Computed values

According to PBE, a HfTa2C3(110) slab [I4/mmm, #139] (4.5-Å-thick slab) (remark: doubtful: it includes the strain energy of another functional's geometry) has a specific surface energy of 1.83 J/m².
According to PBE, GaBP2 [R3m, #160] has a length of lattice vector a of 3.546 Å, a unit-cell parameter c of 17.74 Å, a density of 3.673 g/cm³, an average nearest-neighbor distance ⟨d_NN⟩ of 2.084 Å and a mean Ga–neighbor distance (4 nearest neighbors) of 2.292 Å.
According to LDA, a Fe3NiB2(110) slab [Fmm2, #42] (7.0-Å-thick slab) has a density of states N(E) averaged over approximately E_F ± 0.2 eV of 0.869 states/eV per atom, a near-E_F spin polarization of -25.82 % and a maximum atom-resolved spin moment of 2.340 Bohr magnetons.
According to LDA, Zr substituting for Nb in TiNbSi4 [F222] (1 in 6) (remark: doubtful: it includes the strain energy of another functional's geometry) has a substitutional energy of 0.12 eV.